Task: estimate the a collision-limit estimate on PBE0-D3(BJ) result for the gas-phase reaction [InMe2(SH)]2 → 2 InMe2(SH) (remark: not checked against measurements).
Answer: log10 of the upper limit to the high-pressure-limit rate constant (s⁻¹) at 200 °C 4.8, log10 of the upper limit to the high-pressure-limit rate constant (s⁻¹) at 300 °C 7.5 and log10 of the upper limit to the high-pressure-limit rate constant (s⁻¹) at 400 °C 9.4

Q: What does one-shot HSE06 on r2SCAN+rVV10 orbitals and geometries give for an antipolar o-ZrO₂ (100) film (Pbca, freestanding, 6 cation layers thick) (indexed in a 10.1 × 5.3 × 5.1 Å basis, double-sided NH₃ adsorption, 1 per side per 27 Å² cell) (remark: not checked against measurements; sensitive to the arrangement of H; the k-mesh can miss a band edge)?
A: The ionisation energy I (mean of top and bottom faces) is 6.23 eV, the electron affinity E_vac − E_C (avg. of both sides) is 0.84 eV and the calculated band gap (counting any surface states) is 5.38 eV.

Q: What does DFT-PBEsol give for substitutional tungsten in hcp Ru (remark: this method missed its lab check)?
A: The ΔE_f at a hydrostatic volume change ΔV/V_0 = -1.5% is 77 meV, the ΔE_f at a hydrostatic volume change ΔV/V_0 = +1.5% is -73 meV, the change in defect formation energy at -2% biaxial strain in the (001) plane is 140 meV, the change in defect formation energy at +2% biaxial strain in the (001) plane is -118 meV, the formation energy change ΔE_form (uniaxial stress ∥ [100], -1% strain) is 23 meV and the formation energy change ΔE_form (uniaxial stress ∥ [100], +1% strain) is -23 meV.

Task: estimate the r2SCAN+rVV10 + transition-state theory with a kT/h prefactor result for O-vacancy defect near the interface of an amorphous SiO₂ film on amorphous InGaZnO₄ (5.9 Å into the amorphous SiO2 from interface 2, total charge 0, reaction: Si-Si + HF → Si-F + H-Si) (remark: one path at one site in one model; may include a change elsewhere in the stack; not checked against measurements).
Answer: log10 k_−1 (k_−1 in s⁻¹, reverse step, ZPE-corrected) at 125 °C -12.1 and log10 k_−1 (k_−1 in s⁻¹, reverse step, ZPE-corrected) at 400 °C -1.6

Q: What does PBE0-D3(BJ)/SMD//B3LYP-D4 with no outer waters give for the reaction [Sn(H₂O)₅]²⁺ + H₃SiO₄⁻ ⇌ [Sn(H₃SiO₄)(H₂O)₄]⁺ + H₂O in aqueous solution (ligand, in any protonation state: silicate) (remark: the same calculation in ωB97M-V/SMD missed its lab check; the method's mean absolute error on like measurements is 8.8 log units)?
A: The lg K for complex formation at 25 °C is 16.2.

Task: estimate the r2SCAN-D4//ωB97X-D3(BJ) result for gaseous AlCl3(OH2) (name: aquatrichloroaluminium) (remark: not checked against measurements).
Answer: VIE 10.42 eV, adiabatic ionization energy (AIE) 10.13 eV, VEA 0.30 eV, adiabatic electron affinity (anion is a weakly bound complex of fragments) 0.90 eV and negative-ion vertical detachment energy (ion made up of loosely held fragments) 5.56 eV

Task: estimate the scalar-relativistic r2SCAN result for the magnesium–nickel neutral-atom pair in isolation (lowest electronic state found, unrestricted calculation).
Answer: mean-square total spin ⟨S²⟩ at a distance of 0.15 Å 2.00, mean-square total spin ⟨S²⟩ at a distance of 0.2 Å 2.01, mean-square total spin ⟨S²⟩ at a distance of 0.25 Å 2.01, mean-square total spin ⟨S²⟩ at a distance of 0.3 Å 0.00, mean-square total spin ⟨S²⟩ at a distance of 0.35 Å 0.00 and mean-square total spin ⟨S²⟩ at a distance of 0.4 Å 0.00

Task: estimate the detailed balance with unit sticking on optB88-vdW//rev-vdW-DF2 result for Al(C₂H₅)Cl₂ on Al/Ni-terminated NiAl(110) (remark: the same calculation in rev-vdW-DF2 missed its lab check on binding energies).
Answer: log₁₀ of the desorption rate coefficient in s⁻¹ at 200 °C 0.0, log₁₀ of the desorption rate coefficient in s⁻¹ at 300 °C 3.0 and log₁₀ of the desorption rate coefficient in s⁻¹ at 400 °C 5.0

Q: What does r2SCAN molecular dynamics give for one impact of a neutral 25 eV Ar atom on rearranged a-Si₃N₄ + F + NH system (incident at 90° to the surface plane, undeflected path 0.33 Å from H and 0.78 Å from N, respectively 1.0 and 1.8 Å beneath the highest host atom, depth positive below that atom, target temperature 0 K) (remark: the total energy wasn't well conserved; one trajectory, not a mean; a learned potential made the glass)?
A: The E_kin of the projectile at 1.2 fs is 25.04 eV, the E_kin of the projectile at 7.1 fs is 24.96 eV, the E_kin of the projectile at 13 fs is 23.89 eV, the E_kin of the projectile at 19.1 fs is 18.77 eV, the E_kin of the projectile at 23.4 fs is 13.32 eV and the E_kin of the projectile at 26.9 fs is 9.79 eV.

Task: estimate the B2GP-PLYP-D3(BJ)//ωB97X-D3(BJ) result for the gas-phase dipolar dissociation e⁻ + RuCl₂(CO)₃ → RuCl₂(CO)₂⁻ + CO⁺ + e⁻ (remark: not checked against measurements).
Answer: thermochemical onset at 0 K 12.15 eV

Task: estimate the rev-vdW-DF2//r2SCAN+rVV10 result for NO adsorbed at the hydroxylated (111) facet of bixbyite-structured Y₂O₃ bearing 3.1 bridging OH groups per nm² (molecular adsorbate, areal density 0.52 nm⁻²) (remark: not checked against measurements).
Answer: energy of adsorption, negative when adsorption is favorable -0.52 eV

Q: What does r2SCAN+rVV10 give for WF₆ on amorphous SiO₂ with 4.1 OH/nm² (molecular adsorbate, areal density 0.69 nm⁻²) (remark: one small patch, and a learned potential made the glass; the surface is metastable, as it has a lower form; at best metastable, as a reacted form is lower in r2SCAN+rVV10)?
A: The E_def(surface) is 0.01 eV, the adsorbate preparation energy is 0.03 eV, the adsorbate-surface interaction energy E_int at the adsorbed geometry is -0.61 eV and the nonlocal correlation contribution to the adsorption energy (dispersion) is -0.32 eV.

Q: What does r2SCAN+rVV10 give for trimethyl(pyrrolidino)silane adsorbed on Si(100)-(2×1), with one H on each dimer atom (coverage 0.85 per nm², intact)?
A: The d_min(N_ads···H_surf), nonbonded is 2.43 Å.

Q: What does LAK + Landauer transport give for the (213̄4) twin boundary of HCP Re (remark: the same calculation in r2SCAN missed its lab check)?
A: The resistance–area product (RA) is 1.23 fΩ m², the average electron reflection coefficient is 59.5 % and the G/A (Landauer) is 0.4836 ×10¹⁵ S/m².

Q: What does rev-vdW-DF2 give for atomic silicon adsorbed on molybdenum (110) with silicon preadsorbed at 16.9 atoms/nm² (in-plane cell area 1.12 nm²) (remark: this method missed its lab check on clean surfaces)?
A: The reaction energy of formation from gaseous SiH₄ and gaseous H₂ is 0.11 eV and the ΔΔE_ads vs. clean surface (positive = weaker binding) is 1.27 eV.

Q: What does r2SCAN+SOC give for β-Ta₂H (r²SCAN geometry, a < b < c setting)?
A: The Sharvin conductance per unit area through the (111) plane is 0.826 ×10¹⁵ S/m².

Q: What does HSE06-D3(BJ)//r2SCAN+rVV10 give for the reaction O-H* + CoCp2 → O-Co(C5H5)* + CpH (CoCp2 = bis(cyclopentadienyl)cobalt) on Cu₂O(100) with a bridging OH density of 5.6 nm⁻², as a model of the native oxide on Cu (A = 1.43 nm² per cell) (remark: not checked against measurements)?
A: The reaction energy from the separated reactants to the adsorbed products is 0.16 eV.

Q: What does RPBE//rev-vdW-DF2 give for the dissociation of adsorbed CH₃N(CH₃)CH₂CHN(CH)CH₃ into adsorbed CH₃N(CH₃)CH₂CHN(C)CH₃ and H on the Al/Co-terminated CoAl(110) surface (remark: not checked against measurements)?
A: The surface reaction energy ΔE, each adsorbate in its own cell is -0.45 eV.

Q: What does ωB97M-V/SMD//B3LYP-D4 give for Ge–Ge bond cleavage by water in the Ge cluster model GeH(OH)₂-GeH₃ in the aqueous phase (model with 3 extra explicit waters, reacting directly in pure water without forming an adduct) (remark: this method missed its lab check; ωB97M-V's barriers for Ge and SiGe are far above those from measured etch rates)?
A: The contribution of the gas-phase electronic energy to Δ‡G at T = 25 °C is 115.2 kJ mol⁻¹, the continuum solvation contribution to the Gibbs energy of activation at 25 °C is -2.2 kJ mol⁻¹, the ZPE contribution to ΔG‡ at 25 °C is -11.9 kJ mol⁻¹, the thermal enthalpy contribution to the Gibbs free energy of activation at 25 °C is -2.9 kJ mol⁻¹ and the −TΔS contribution to ΔG‡ at 25 °C is 49.2 kJ mol⁻¹.

Task: estimate the DFT (r2SCAN) result for an O atom (bonded to 3 In and 1 Zn; 3.54 Å from the defect) at interstitial H (charge +1; as a hydroxyl; nearest metals In at 2.5 Å, In at 2.6 Å, In at 2.9 Å, In at 3.2 Å and Zn at 3.2 Å) in amorphous In-Zn oxide (In:Zn = 1:1) (remark: such values missed their lab check; a learned potential made the glass; includes a lasting rearrangement of the glass; the sign means little, as η is near 1).
Answer: NQCC C_Q for ¹⁷O -1.81 MHz and electric field gradient asymmetry parameter 0.92

Task: estimate the r2SCAN on r2SCAN+rVV10 geometries result for a surface In atom (bonded to 3 O; 0.9 Å below the adsorbate-free surface's top heavy atom) beside reacted AlMe2Cl (split into CH3AlCl (on O) and CH3 (on O)) on bare amorphous InGaZnO4 (coverage 0.86 per nm²) (remark: one small patch, and a learned potential made the glass; other products may be lower).
Answer: Bader charge on In in the ground state 1.26 e and QTAIM charge of In in the presence of the core hole, including the hole's charge 1.58 e

Q: What does DFT (r2SCAN) give for an O atom (bonded to 3 In; 3.11 Å from the defect) at interstitial H (charge -1; as H on metal; nearest metals In at 1.9 Å, In at 2.1 Å, In at 3.6 Å, In at 3.7 Å and In at 3.8 Å) in amorphous indium-zinc oxide (2:1 In:Zn) (remark: such values missed their lab check; a learned potential made the glass; usually not the lowest form at this charge)?
A: The NQCC C_Q for ¹⁷O is 4.68 MHz and the electric field gradient asymmetry parameter is 0.81.

Task: estimate the harmonic transition-state theory on optB88-vdW//rev-vdW-DF2 result for CHOH* dissociation to HCO* + H* at the (111) surface of rhodium (remark: the same calculation in rev-vdW-DF2 missed its lab check on barriers).
Answer: decadic logarithm of the forward rate coefficient in s⁻¹ at 200 °C 9.6, decadic logarithm of the forward rate coefficient in s⁻¹ at 300 °C 10.3, decadic logarithm of the forward rate coefficient in s⁻¹ at 400 °C 10.7 and log₁₀(k_−1/s⁻¹), reverse step, per site with θ = 1 for each reacting adsorbate, T = 300 °C 5.4

Task: estimate the transition-state theory on HSE06-D3(BJ)//r2SCAN+rVV10 result for the reaction [C4H9S]* + MoCl5 → Cl* + [C4H9S]MoCl4 at a full inhibitor layer of butanethiol (bound by BuSH + OH* → C4H9S* + H2O; 5.7 per nm²), less one molecule per cell, on wurtzite CoO(0001) with 5.7 bridging OH per nm² (a model of cobalt's native oxide) (1.40 nm² cell, gas at 10 Pa) (remark: not checked against measurements; from a constrained structure, not a true saddle; its electronic state is in doubt; the adsorbed precursor is ionized, so this holds only at about one per cell; the top may be a constrained point on the way into the layer; with estimated vibrations).
Answer: Arrhenius activation energy of the reaction from the adsorbed state at 400 °C 0.97 eV and log k (base 10, k in s⁻¹) for the surface reaction from the adsorbed state at 400 °C 4.9

Q: What does collision-limit rate theory on ωB97M-V//ωB97X-D3(BJ) give for the vapor-phase ligand metathesis of ScCl₃ with Si₂H₆ giving ScHCl₂ and SiH₃SiH₂Cl (remark: not checked against measurements; no saddle was found, and the real rate may be far lower)?
A: The log10 P_rxn per collision (upper limit, 100 °C, high-P limit) is -16.6, the log10 P_rxn per collision (upper limit, 200 °C, high-P limit) is -12.8, the log10 P_rxn per collision (upper limit, 300 °C, high-P limit) is -10.3 and the log10 P_rxn per collision (upper limit, 400 °C, high-P limit) is -8.5.

Task: estimate the PBEsol on HSE06 geometries result for an O vacancy (charge 0; 2.5 Å into the amorphous SiO2 from the interface; nearest its centre are Si at 1.3 Å, Si at 1.5 Å and O at 2.1 Å) in a stack of SiO₂ layer on the (110) surface of silicon (remark: atoms' shifts narrowly missed their lab check; one small model of the interface).
Answer: defect-induced initial-state Si 2p CLS of a single atom at 3.5 Å from the centre of the defect 0.05 eV, defect-induced initial-state O 1s CLS of a single atom at 3.6 Å from the centre of the defect -0.04 eV, defect-induced initial-state Si 2p CLS of a single atom at 3.7 Å from the centre of the defect 0.08 eV and defect-induced initial-state Si 2p CLS of a single atom at 4.0 Å from the centre of the defect 0.02 eV

Task: estimate the one-shot HSE06 on r2SCAN+rVV10 orbitals and geometries result for a free-standing (001) film of 5 cation layers cut from θ (C2/m) Al2O3 (indexed on a 11.8 × 2.9 × 5.6 Å cell, bare) (remark: not checked against measurements; the k-mesh can miss a band edge).
Answer: electron affinity χ referenced to the bulk CBM on the side with the higher vacuum level 2.83 eV and electron affinity χ of the lower-E_vac face, referenced to the bulk conduction band minimum 2.49 eV

Q: What does r2SCAN + Boltzmann transport with a constant mean free path give for V₂H (I4₁/amd, tetragonal) (r2SCAN lattice parameters and atomic positions) (remark: this method missed its lab check)?
A: The Hall carrier density at 295 K from the absolute value of the average Hall coefficient is 4.15 ×10²² cm⁻³ and the Hall-effect mobility at 295 K per nm of carrier mean free path is 1.96 cm2/V·s.

Q: What does ωB97M-V//ωB97X-D3(BJ) give for gaseous Bi(NMe2) (name: (dimethylamido)bismuth)?
A: The Bi(6p) character of the attached electron's orbital at the anion's equilibrium geometry is 97 % and the r_rms (added-electron orbital, anion at its optimized geometry) is 2.1 Å.

Q: What does CCSD(T)//ωB97X-D3(BJ) give for the gas-phase ion-pair formation e⁻ + Ta(O)H2 → TaH2⁺ + O⁻ + e⁻ (remark: not checked against measurements; some of this molecule's thresholds have a large triples correction)?
A: The thermochemical onset at 0 K is 14.56 eV.

Q: What does ωB97M-V//ωB97X-D3(BJ) give for gaseous Si(NMe2)2(OMe) (name: bis(dimethylamido)(methoxo)silicon)?
A: The E(cation//cation) − E(cation//neutral) is -1.60 eV and the change in anion energy upon geometry optimization from the neutral structure is -0.76 eV.

Q: What does rev-vdW-DF2 give for substitutional Sb at the Ru site 0.2 Å below the Ru/Si-terminated (110) surface of CsCl-type RuSi (Sb moves off-site on relaxation) (remark: this method missed its lab check on pure metals; metastable, as the impurity lies lower away from the site)?
A: The substitution energy E_sub with SbH₃ gas minus 3/2 H₂ as the Sb reservoir and solid Ru as the Ru reservoir is -0.28 eV and the solute segregation energy (zero at the corresponding site 4.2 Å deep, negative where this site is more stable) is -4.25 eV.